thermal ALD Rh on Rh(211), pulse sequence [RhCl(CO)2]2 → Si2H6, doses: 10 Pa for 2 s then 100 Pa for 10 s, with 5 s purges; a mean-field microkinetic model on rev-vdW-DF2 (worse than guessing on published processes) (remark: this model missed its lab check; every site acts as a step edge in the model; the model has no sink for the precursor's carbon, so any that stays limits growth; some by-products' volatility is assumed; saturation is unsure, as dense layers rebuild the surface; by-products leave only because the model's crowding weakens their binding; unlimited, CVD-like growth from an endless supply of gas); net growth per cycle of rhodium at a deposition temperature of 200 °C: 66 atoms/nm²; net growth per cycle of rhodium at a deposition temperature of 300 °C: 320 atoms/nm²; net growth per cycle of rhodium at a deposition temperature of 400 °C: 8800 atoms/nm²